When YClAt2 in No. 160 is calculated with M11, the computed smallest valence-to-conduction band gap at the same k-point is 7.441 eV.

When antiperovskite Sr3GeO in No. 62 (at 6 GPa) is calculated with SG4, the R(589 nm) is 43.49 %, the n(589 nm) is 3.736, the n(193 nm) is 1.208 and the extinction coefficient at 193 nm is 1.247.

We ran HSE06 on TiCo2Al in P4/mmm and found that its computed band-gap energy is 0.00 eV.

When SnInW6 in No. 200 (on the lattice of Nb6InSn) is calculated with r2SCAN, the mean nearest-neighbour distance is 2.729 Å and the ⟨d⟩ from the W site to its 14 NNs is 3.082 Å.